Computed values

With DFT (r2SCAN), we obtain for a Zn atom (bonded to 4 O at 1.93 to 2.00 Å) in amorphous phase of InGaZnO4 (3 K/ps quench) (no defects, quench #7) (remark: such values missed their lab check; a learned potential made the glass) a quadrupole coupling C_Q of ⁶⁷Zn of -11.7 MHz and a field-gradient asymmetry η of 0.68.